Calculated properties

Formula	Symmetry	System	Functional	Remark	Result	experiment
Pb2Zn3S4Se	R3m	-	PBEsol	-	volume per atom 25 Å³/atom	-
Cd3ZnSe4	P-43m	-	SevenNet-0 (machine-learned potential)	-	isotropic aggregate V_P 3.491 km/s; polycrystalline transverse sound velocity 1.600 km/s; Θ_D (elastic) 176.2 K	-
rhombohedral CoFe	R-3m	-	r2SCAN	-	net spin moment 2.3 Bohr magnetons per atom	CoFe (ordered CsCl type, Pm-3m): saturation moment per atom = 2.5 μB (298 K, atomically ordered, approximate value)
cubic RuSi2	Fm-3m	-	revPBE	-	lowest zone-center optical phonon frequency (negative if imaginary) 242.5 cm-1	-
rhombohedral CaSiO3	R-3c	-	PBE	-	static k value 21	CaSiO3 (wollastonite, P-1): static permittivity = 6.6
monoclinic Ga6SbPSe4	C2/m	-	PET-MAD-S 1.6 (machine-learned potential)	-	volume per atom 20 Å³/atom	-
Sc2SeTe2	-	two-dimensional structure	AM05	doubtful	IP 5.4 eV	-
cubic Ta	Fm-3m	-	r2SCAN	-	density of electronic states g(E) within roughly 0.2 eV on either side of the Fermi level 1.105 states/eV per atom; Fermi-surface average of v_F 5.830 10⁵ m/s; E − E_bcc 233.6 meV atom⁻¹	-